| Formula | Space group | System | Functional | Result |
|---|---|---|---|---|
| TaNbMoCr(110) surface | F4̄3m, cubic | 4.4 Å thick layer | GGA-PBEsol | work function 4.5 eV |
| CsTlCu₂Ti₂Se₆ | Pm, monoclinic | - | Hartree-Fock | onset of strong absorption (10 per μm) 7.175 eV; reflectance at 589 nm 13.59 %; refractive index at 589 nm 2.168; extinction coefficient at 589 nm 0.000; refractive index at 193 nm 2.657; extinction coefficient at 193 nm 0.000 |